Q: What does r2SCAN give for yttrium ruthenium antimonide (YRuSb) in Pnma, No. 62?
A: The interband ε2 (0.5 eV) is 26, the interband ε2 (0.75 eV) is 29, the interband ε2 (1 eV) is 29, the interband ε2 (1.25 eV) is 25, the interband ε2 (1.5 eV) is 19 and the interband ε2 (2 eV) is 15.